r²SCAN+rVV10 shifted to the HSE06 gap gives Cs3HoSc2Te6 (space group C2/m) a refractive index at 589 nm (perpendicular to the ab plane) of 2.74, a refractive index at 589 nm (along b) of 3.12 and a refractive index at 589 nm (along a) of 3.12.
r²SCAN shifted to the HSE06 gap gives BaRu(AsO4)2 (space group P-3) a refractive index at 589 nm (across c) of 1.98 and a refractive index at 589 nm (along c) of 2.01.
r²SCAN shifted to the HSE06 gap predicts that Ag2SeO4 (space group Fddd) has a refractive index at 589 nm (along a) of 1.99, a refractive index at 589 nm (along b) of 1.97 and a refractive index at 589 nm (along c) of 2.00.
r²SCAN+rVV10 shifted to the HSE06 gap gives Ba2Zr6BCl17 (space group I4/m, no. 87) a refractive index at 589 nm (across c) of 2.26 and a refractive index at 589 nm (along c) of 2.35.
r²SCAN+U shifted to the HSE06 gap gives TlBi2MnO6 (space group P1, no. 1) a refractive index at 589 nm (at 55° from b) of 2.57, a refractive index at 589 nm (nearly perpendicular to the ab plane) of 2.58 and a refractive index at 589 nm (at 28° from a) of 2.62.
r²SCAN+U shifted to the HSE06 gap predicts that Na2MnF5 (space group P21/c) has a refractive index at 589 nm (at 5° from a) of 1.40, a refractive index at 589 nm (along b) of 1.47 and a refractive index at 589 nm (nearly perpendicular to the ab plane) of 1.47.
r²SCAN shifted to the HSE06 gap gives NbSb3(PO4)6 (space group R3, no. 146) a refractive index at 589 nm (across c) of 1.83 and a refractive index at 589 nm (along c) of 1.81.
r²SCAN shifted to the HSE06 gap gives PaNpVO6 (space group P-31c, no. 163) a refractive index at 589 nm (across c) of 2.43 and a refractive index at 589 nm (along c) of 2.35.
r²SCAN+rVV10 shifted to the HSE06 gap predicts that Rb5LiO2Te (space group P4/mmm, no. 123) has a refractive index at 589 nm (across c) of 1.93 and a refractive index at 589 nm (along c) of 1.91.
r²SCAN+rVV10 shifted to the HSE06 gap predicts that Rb2ZrI4Br2 (space group I4/mmm, no. 139) has a refractive index at 589 nm (across c) of 2.24 and a refractive index at 589 nm (along c) of 2.14.
r²SCAN+rVV10 shifted to the HSE06 gap predicts that Rb3TlCl6 (space group P21/c, no. 14) has a refractive index at 589 nm (along b) of 1.77, a refractive index at 589 nm (nearly perpendicular to the ab plane) of 1.77 and a refractive index at 589 nm (at 7° from a) of 1.79.
r²SCAN shifted to the HSE06 gap predicts that CaB2O4 (space group Cc, no. 9) has a refractive index at 589 nm (at 42° from a) of 1.68, a refractive index at 589 nm (along b) of 1.68 and a refractive index at 589 nm (at 25° from c) of 1.71.
r²SCAN+rVV10 shifted to the HSE06 gap gives Fr2Pd3S4 (space group Fmmm, no. 69) a refractive index at 589 nm (along a) of 2.78, a refractive index at 589 nm (along b) of 2.78 and a refractive index at 589 nm (along c) of 2.81.
r²SCAN+rVV10 shifted to the HSE06 gap predicts that La6MgGe2Se14 (space group P3, no. 143) has a refractive index at 589 nm (across c) of 2.94 and a refractive index at 589 nm (along c) of 2.96.
r²SCAN shifted to the HSE06 gap predicts that YO2 (space group P-1) has a refractive index at 589 nm (at 33° from c) of 1.94, a refractive index at 589 nm (at 13° from b) of 1.98 and a refractive index at 589 nm (at 17° from a) of 2.15.
r²SCAN+rVV10 shifted to the HSE06 gap predicts that Tl2MnZr2S6 (space group C2/m, no. 12) has a refractive index at 589 nm (along c) of 3.32, a refractive index at 589 nm (at 21° from a) of 3.44 and a refractive index at 589 nm (at 14° from b) of 3.56.
r²SCAN shifted to the HSE06 gap predicts that Na2CeMnS4 (space group Imma, no. 74) has a refractive index at 589 nm (along a) of 2.49, a refractive index at 589 nm (along b) of 2.30 and a refractive index at 589 nm (along c) of 2.67.
r²SCAN+rVV10 shifted to the HSE06 gap predicts that NaCa2YCl8 (space group P2/m, no. 10) has a refractive index at 589 nm (at 41° from c) of 1.69, a refractive index at 589 nm (at 41° from a) of 1.70 and a refractive index at 589 nm (along b) of 1.72.
r²SCAN+rVV10 shifted to the HSE06 gap gives SrSc2Se4 (space group Pnma, no. 62) a refractive index at 589 nm (along a) of 2.94, a refractive index at 589 nm (along b) of 3.06 and a refractive index at 589 nm (along c) of 3.03.
r²SCAN shifted to the HSE06 gap predicts that Rb3AgMo2O8 (space group P-3m1) has a refractive index at 589 nm (across c) of 1.87 and a refractive index at 589 nm (along c) of 1.89.
r²SCAN+U+rVV10 shifted to the HSE06 gap gives C6H12CaCoO12 (space group C2/c) a refractive index at 589 nm (at 3° from a) of 1.53, a refractive index at 589 nm (along b) of 1.65 and a refractive index at 589 nm (nearly perpendicular to the ab plane) of 1.71.
r²SCAN+rVV10 shifted to the HSE06 gap gives CsSr2PaS5 (space group Immm, no. 71) a refractive index at 589 nm (along a) of 2.36, a refractive index at 589 nm (along b) of 2.32 and a refractive index at 589 nm (along c) of 2.42.
r²SCAN shifted to the HSE06 gap gives Na2Zn3(SeO3)4 (space group C2/c, no. 15) a refractive index at 589 nm (nearly perpendicular to the bc plane) of 1.76, a refractive index at 589 nm (at 6° from c) of 1.84 and a refractive index at 589 nm (along b) of 1.86.
r²SCAN+U shifted to the HSE06 gap predicts that SrV(PO4)2 (space group C2/m, no. 12) has a refractive index at 589 nm (at 18° from c) of 1.81, a refractive index at 589 nm (nearly perpendicular to the ac plane) of 1.81 and a refractive index at 589 nm (at 21° from a) of 1.98.